Calculated properties

## C1 Ga1 Nb1 Ta1 (P6$_3$mc, No. 186)
r²SCAN results
EFG tensor eigenvalue V$_{zz}$ for Ta: 8.87 ×10²¹ V/m²
η$_Q$(Ta): 0.00
Ta quadrupolar coupling constant C$_Q$ (absolute value): 680 MHz
highest pure quadrupole resonance frequency of tantalum: 146 MHz
EFG tensor eigenvalue V$_{zz}$ for Nb: 3.42 ×10²¹ V/m²
η$_Q$(Nb): 0.00

## Ni2 Pd4 Pt3 (C2/m, No. 12)
r²SCAN results
EFG tensor eigenvalue V$_{zz}$ for Ni: 2.67 ×10²¹ V/m²
η$_Q$(Ni): 0.17
Ni quadrupolar coupling constant C$_Q$ (absolute value): 10.5 MHz
highest pure quadrupole resonance frequency of nickel: 5.26 MHz

## Ir4 La1 Sc5 (P4/mmm, No. 123)
r²SCAN results
EFG tensor eigenvalue V$_{zz}$ for La: -18.0 ×10²¹ V/m²
η$_Q$(La): 0.00
La quadrupolar coupling constant C$_Q$ (absolute value): 89.4 MHz
highest pure quadrupole resonance frequency of lanthanum: 19.2 MHz

## B1 H1 K2 O2 (Cmc2$_1$, No. 36)
r²SCAN results
EFG tensor eigenvalue V$_{zz}$ for O: -6.01 ×10²¹ V/m²
η$_Q$(O): 0.14
O quadrupolar coupling constant C$_Q$ (absolute value): 3.72 MHz
highest pure quadrupole resonance frequency of oxygen: 1.11 MHz

## Mg2AgZn (P4/mmm)
r²SCAN results
EFG tensor eigenvalue V$_{zz}$ for Zn: 0.12 ×10²¹ V/m²
η$_Q$(Zn): 0.00
Zn quadrupolar coupling constant C$_Q$ (absolute value): 0.344 MHz
highest pure quadrupole resonance frequency of zinc: 0.103 MHz

## Cs1 O2 Tl1 (R$\bar{3}$m, No. 166)
r²SCAN results
EFG tensor eigenvalue V$_{zz}$ for O: -4.29 ×10²¹ V/m²
η$_Q$(O): 0.00
O quadrupolar coupling constant C$_Q$ (absolute value): 2.65 MHz
highest pure quadrupole resonance frequency of oxygen: 0.796 MHz

## Hf1 Nb1 Zn6 (P4/mmm, No. 123)
r²SCAN results
EFG tensor eigenvalue V$_{zz}$ for Hf: 3.10 ×10²¹ V/m²
η$_Q$(Hf): 0.00
Hf quadrupolar coupling constant C$_Q$ (absolute value): 253 MHz
highest pure quadrupole resonance frequency of hafnium: 54.1 MHz
EFG tensor eigenvalue V$_{zz}$ for Nb: -2.33 ×10²¹ V/m²
η$_Q$(Nb): 0.00

## Ca2IrGa3 (R-3m)
r²SCAN results
EFG tensor eigenvalue V$_{zz}$ for Ca: 1.01 ×10²¹ V/m²
η$_Q$(Ca): 0.00
Ca quadrupolar coupling constant C$_Q$ (absolute value): 0.998 MHz
highest pure quadrupole resonance frequency of calcium: 0.214 MHz
EFG tensor eigenvalue V$_{zz}$ for Ga: -7.72 ×10²¹ V/m²
η$_Q$(Ga): 0.24

## Bi1 Ce1 Pd6 (P4/mmm, No. 123)
r²SCAN results
EFG tensor eigenvalue V$_{zz}$ for Bi: 11.3 ×10²¹ V/m²
η$_Q$(Bi): 0.00
Bi quadrupolar coupling constant C$_Q$ (absolute value): 115 MHz
highest pure quadrupole resonance frequency of bismuth: 19.2 MHz

## Cu2 Hf1 Li2 Te4 (C2/m, No. 12)
r²SCAN+rVV10 results
EFG tensor eigenvalue V$_{zz}$ for Li: 0.08 ×10²¹ V/m²
η$_Q$(Li): 0.19
Li quadrupolar coupling constant C$_Q$ (absolute value): 0.074 MHz
highest pure quadrupole resonance frequency of lithium: 0.037 MHz
EFG tensor eigenvalue V$_{zz}$ for Cu: 0.74 ×10²¹ V/m²
η$_Q$(Cu): 0.92

## Au2 Cu1 Sc1 (Pmmn, No. 59)
r²SCAN results
EFG tensor eigenvalue V$_{zz}$ for Sc: -0.40 ×10²¹ V/m²
η$_Q$(Sc): 0.83
Sc quadrupolar coupling constant C$_Q$ (absolute value): 2.14 MHz
highest pure quadrupole resonance frequency of scandium: 0.424 MHz
EFG tensor eigenvalue V$_{zz}$ for Cu: 1.59 ×10²¹ V/m²
η$_Q$(Cu): 0.68

## Br6 Np1 Sn1 Tl1 (P$\bar{3}$1c, No. 163)
r²SCAN+U results
EFG tensor eigenvalue V$_{zz}$ for Tl: 0.70 ×10²¹ V/m²
η$_Q$(Tl): 0.00
EFG tensor eigenvalue V$_{zz}$ for Sn: 0.175 ×10²¹ V/m²
η$_Q$(Sn): 0.00
EFG tensor eigenvalue V$_{zz}$ for Br: -12.1 ×10²¹ V/m²
η$_Q$(Br): 0.63

## In2 Ir1 Ni1 (P4/mmm, No. 123)
r²SCAN results
EFG tensor eigenvalue V$_{zz}$ for Ni: -1.44 ×10²¹ V/m²
η$_Q$(Ni): 0.00
Ni quadrupolar coupling constant C$_Q$ (absolute value): 5.63 MHz
highest pure quadrupole resonance frequency of nickel: 2.81 MHz
EFG tensor eigenvalue V$_{zz}$ for In: -2.56 ×10²¹ V/m²
η$_Q$(In): 0.00

## Cs3Mo2Cl9 (P63/mmc)
r²SCAN+U+rVV10 results
EFG tensor eigenvalue V$_{zz}$ for Mo: -0.109 ×10²¹ V/m²
η$_Q$(Mo): 0.04
Mo quadrupolar coupling constant C$_Q$ (absolute value): 0.058 MHz
highest pure quadrupole resonance frequency of molybdenum: 0.017 MHz

## B1 Ho1 Rh3 (Pm$\bar{3}$m, No. 221)
r²SCAN results
EFG tensor eigenvalue V$_{zz}$ for Ho: 0.00 ×10²¹ V/m²
EFG tensor eigenvalue V$_{zz}$ for Rh: -3.85 ×10²¹ V/m²
η$_Q$(Rh): 0.00
EFG tensor eigenvalue V$_{zz}$ for B: 0.00 ×10²¹ V/m²

## C1 Pd1 Ti2 (R$\bar{3}$m, No. 166)
r²SCAN results
EFG tensor eigenvalue V$_{zz}$ for Ti: 0.73 ×10²¹ V/m²
η$_Q$(Ti): 0.00
Ti quadrupolar coupling constant C$_Q$ (absolute value): 4.35 MHz
highest pure quadrupole resonance frequency of titanium: 0.932 MHz
EFG tensor eigenvalue V$_{zz}$ for Pd: 7.92 ×10²¹ V/m²
η$_Q$(Pd): 0.00

## L12 LaPd3 (Pm-3m)
r²SCAN results
EFG tensor eigenvalue V$_{zz}$ for La: 0.00 ×10²¹ V/m²

## ordered K$_{0.5}$Li$_{0.5}$VO$_3$ (C2/c, No. 15)
r²SCAN results
EFG tensor eigenvalue V$_{zz}$ for K: 2.22 ×10²¹ V/m²
η$_Q$(K): 0.23
K quadrupolar coupling constant C$_Q$ (absolute value): 3.23 MHz
highest pure quadrupole resonance frequency of potassium: 1.63 MHz
EFG tensor eigenvalue V$_{zz}$ for Li: -0.101 ×10²¹ V/m²
η$_Q$(Li): 0.35

## In1 Sb2 Sn1 (R$\bar{3}$m, No. 166)
r²SCAN+rVV10 results
EFG tensor eigenvalue V$_{zz}$ for Sb: -0.18 ×10²¹ V/m²
η$_Q$(Sb): 0.00
Sb quadrupolar coupling constant C$_Q$ (absolute value): 2.42 MHz
highest pure quadrupole resonance frequency of antimony: 0.726 MHz

## N3 Sn1 Y4 (P6$_3$/mmc, No. 194)
r²SCAN results
EFG tensor eigenvalue V$_{zz}$ for Sn: -35.0 ×10²¹ V/m²
η$_Q$(Sn): 0.00

## ordered BaIrGe$_{0.5}$Si$_{0.5}$ (P4mm, No. 99)
r²SCAN+rVV10 results
EFG tensor eigenvalue V$_{zz}$ for Ge: -2.02 ×10²¹ V/m²
η$_Q$(Ge): 0.00
Ge quadrupolar coupling constant C$_Q$ (absolute value): 9.57 MHz
highest pure quadrupole resonance frequency of germanium: 1.60 MHz
EFG tensor eigenvalue V$_{zz}$ for Si: 0.21 ×10²¹ V/m²
η$_Q$(Si): 0.00

## Cs4TlPb3F12 (Im-3m)
r²SCAN results
EFG tensor eigenvalue V$_{zz}$ for Cs: -1.22 ×10²¹ V/m²
η$_Q$(Cs): 0.00
Cs quadrupolar coupling constant C$_Q$ (absolute value): 0.101 MHz
highest pure quadrupole resonance frequency of cesium: 0.022 MHz
EFG tensor eigenvalue V$_{zz}$ for Tl: 0.00 ×10²¹ V/m²
EFG tensor eigenvalue V$_{zz}$ for Pb: -3.34 ×10²¹ V/m²

## ZrCo6Ga5 (Cmmm)
r²SCAN results
EFG tensor eigenvalue V$_{zz}$ for Zr: 0.50 ×10²¹ V/m²
η$_Q$(Zr): 0.33
Zr quadrupolar coupling constant C$_Q$ (absolute value): 2.13 MHz
highest pure quadrupole resonance frequency of zirconium: 0.626 MHz

## CaMnOSe (Pnma)
r²SCAN results
EFG tensor eigenvalue V$_{zz}$ for Se: -4.43 ×10²¹ V/m²
η$_Q$(Se): 0.63

## Cl5 Cs2 Mg1 Rb1 (Immm, No. 71)
r²SCAN+rVV10 results
EFG tensor eigenvalue V$_{zz}$ for Cs: -8.26 ×10²¹ V/m²
η$_Q$(Cs): 0.12
Cs quadrupolar coupling constant C$_Q$ (absolute value): 0.685 MHz
highest pure quadrupole resonance frequency of cesium: 0.147 MHz
EFG tensor eigenvalue V$_{zz}$ for Rb: 3.06 ×10²¹ V/m²
η$_Q$(Rb): 0.48

## B12 H12 Mg1 (Cc, No. 9)
r²SCAN+rVV10 results
EFG tensor eigenvalue V$_{zz}$ for Mg: 1.48 ×10²¹ V/m²
η$_Q$(Mg): 0.60
Mg quadrupolar coupling constant C$_Q$ (absolute value): 7.13 MHz
highest pure quadrupole resonance frequency of magnesium: 2.02 MHz

## As1 Bi3 Ga4 (P$\bar{4}$3m, No. 215)
r²SCAN+rVV10 results
EFG tensor eigenvalue V$_{zz}$ for Ga: -0.28 ×10²¹ V/m²
η$_Q$(Ga): 0.00
Ga quadrupolar coupling constant C$_Q$ (absolute value): 1.17 MHz
highest pure quadrupole resonance frequency of gallium: 0.587 MHz
EFG tensor eigenvalue V$_{zz}$ for Bi: -5.45 ×10²¹ V/m²
η$_Q$(Bi): 0.00

## Ca1 O3 Re1 (Imm2, No. 44)
r²SCAN results
EFG tensor eigenvalue V$_{zz}$ for Ca: 2.28 ×10²¹ V/m²
η$_Q$(Ca): 0.50
Ca quadrupolar coupling constant C$_Q$ (absolute value): 2.25 MHz
highest pure quadrupole resonance frequency of calcium: 0.470 MHz
EFG tensor eigenvalue V$_{zz}$ for Re: 28.8 ×10²¹ V/m²
η$_Q$(Re): 0.91

## Mg1 O3 Sn1 (R3c, No. 161)
r²SCAN results
EFG tensor eigenvalue V$_{zz}$ for O: 7.82 ×10²¹ V/m²
η$_Q$(O): 0.36
O quadrupolar coupling constant C$_Q$ (absolute value): 4.84 MHz
highest pure quadrupole resonance frequency of oxygen: 1.42 MHz

## Cu3TeS4 (Pmn21)
r²SCAN results
EFG tensor eigenvalue V$_{zz}$ for Te: -8.86 ×10²¹ V/m²
η$_Q$(Te): 0.43

## MgCdIn4Se8 (R3m)
r²SCAN+rVV10 results
EFG tensor eigenvalue V$_{zz}$ for Mg: -0.013 ×10²¹ V/m²
η$_Q$(Mg): 0.00
Mg quadrupolar coupling constant C$_Q$ (absolute value): 0.063 MHz
highest pure quadrupole resonance frequency of magnesium: 0.019 MHz
EFG tensor eigenvalue V$_{zz}$ for Cd: 4.00 ×10²¹ V/m²
η$_Q$(Cd): 0.00

## Cs2Na3TlI6 (C2/m)
r²SCAN+rVV10 results
EFG tensor eigenvalue V$_{zz}$ for Cs: -5.95 ×10²¹ V/m²
η$_Q$(Cs): 0.26
Cs quadrupolar coupling constant C$_Q$ (absolute value): 0.493 MHz
highest pure quadrupole resonance frequency of cesium: 0.105 MHz
EFG tensor eigenvalue V$_{zz}$ for Tl: -4.10 ×10²¹ V/m²
η$_Q$(Tl): 0.58